N on O's site in amorphous In-Zn oxide (In:Zn = 1:5), at an O site originally bonded to Zn at 1.93 Å, Zn at 1.99 Å, Zn at 2.04 Å, Zn at 2.07 Å by HISS (remark: a learned potential made the glass; not checked against measurements, and a related check on crystals missed; one site in one model) => reaction energy of filling the O vacancy (negative if favourable) (from ½N2, charge 0 when empty and -1 when filled, Fermi level at the conduction band minimum) 0.34 eV, reaction energy of filling the O vacancy (negative if favourable) (from ½N2, charge +2 when empty and -1 when filled, Fermi level at the conduction band minimum) 0.75 eV
F on O's site in amorphous In-Ga-Zn oxide (In:Ga:Zn = 2:3:1), at an O site originally bonded to Ga at 1.84 Å, Ga at 1.87 Å, In at 2.07 Å by HISS (remark: a learned potential made the glass; not checked against measurements; one site in one model) => reaction energy of filling the O vacancy (negative if favourable) (from ½F2, charge 0 when empty and +1 when filled, Fermi level at the conduction band minimum) -3.56 eV, reaction energy of filling the O vacancy (negative if favourable) (from ½F2, charge +2 when empty and +1 when filled, Fermi level at the conduction band minimum) -6.08 eV
nitrogen substituting for oxygen in amorphous indium gallium zinc oxide (In:Ga:Zn = 3:1:1), at an O site originally bonded to In at 2.06 Å, In at 2.06 Å, In at 2.17 Å by r²SCAN (remark: a learned potential made the glass; not checked against measurements, and a related check on crystals missed; one site in one model) => reaction energy of filling the O vacancy (negative if favourable) (from ½N2, charge 0 when empty and -1 when filled, Fermi level at the conduction band minimum) 1.22 eV, reaction energy of filling the O vacancy (negative if favourable) (from ½N2, charge +2 when empty and -1 when filled, Fermi level at the conduction band minimum) 0.99 eV
N dopant at the O site of amorphous Ga-Zn-O with cation ratio Ga:Zn = 2:1, at an O site originally bonded to Ga at 1.82 Å, Ga at 1.84 Å, Zn at 1.95 Å by DD-PBE0 (remark: a learned potential made the glass; not checked against measurements, and a related check on crystals missed; one site in one model) => reaction energy of filling the O vacancy (negative if favourable) (from ½N2, charge 0 when empty and -1 when filled, Fermi level at the conduction band minimum) -0.84 eV, reaction energy of filling the O vacancy (negative if favourable) (from ½N2, charge +2 when empty and -1 when filled, Fermi level at the conduction band minimum) -3.01 eV